Formula	Case	Method	Remark	Result
4H-SiC (P63mc) with Be on 6.25% of the C sites (3.0×10²¹ cm⁻³)	periodic array of neutral dopants, site beside 4 Si (quasi-cubic), at the undoped r2SCAN lattice, site symmetry 3m, no spin-orbit coupling	r²SCAN	not checked against measurements; another form is close in energy, and other methods may prefer it; the valence band edge is ill-defined	calculated band-centre energy of the second-lowest minority-spin gap-state band, referenced to the VBM 0.95 eV; calculated E_min − E_VBM of the second-lowest minority-spin in-gap impurity band 0.59 eV; calculated top of the second-lowest minority-spin impurity band in the band gap, measured from the valence-band maximum 2.25 eV; band filling of the second-lowest minority-channel impurity band inside the gap 81 %; Be-projected weight of the second-lowest minority-spin IB in the gap 29 %; projection of the second-lowest minority-spin in-gap impurity band onto the atoms adjacent to Be 32 %
4H-SiC (P63mc) at a substitutional Cd doping level of 7.6×10²⁰/cm³ (1.56% of C lattice sites)	periodic array of neutral dopants, site beside 4 Si (hexagonal), at the undoped r2SCAN lattice, site symmetry 3m, no spin-orbit coupling	HSE06 on r2SCAN geometries	not checked against measurements	calculated band-centre energy of the second-lowest minority-spin gap-state band, referenced to the VBM 2.83 eV; calculated E_min − E_VBM of the second-lowest minority-spin in-gap impurity band 2.68 eV; calculated top of the second-lowest minority-spin impurity band in the band gap, measured from the valence-band maximum 3.19 eV; band filling of the second-lowest minority-channel impurity band inside the gap 0.0 %; Cd-projected weight of the second-lowest minority-spin IB in the gap 28 %; projection of the second-lowest minority-spin in-gap impurity band onto the atoms adjacent to Cd 29 %